Computed values

Formula & System & Theory & Remark & Initial-state In 1s binding energy relative to the average for indium in the defect-free film [eV] & Initial-state In 1s core-level binding energy shift relative to the same atom in the defect-free structure [eV] \\
\hline
a-InGaZnO4 (cooling rate 270 K/ps) & In atom (with a share of the trapped electrons; neighbours O at 2.11, 2.18 and 2.23 Å; nearest metal In at 2.80 Å; 3.6 Å from the defect) at interstitial H (charge -1; as a hydroxyl; nearest metals Ga at 2.3 Å, Ga at 2.8 Å, In at 3.3 Å, In at 3.3 Å and In at 3.6 Å) & r2SCAN & not checked against measurements; a learned potential made the glass; metals trap two of the electrons, and in HSE06 such forms are almost never as stable as charge +1; without the cell's charged background, about 0.2 eV higher per unit of positive charge; with the core hole its sign may differ & 0.00 & -0.20 \\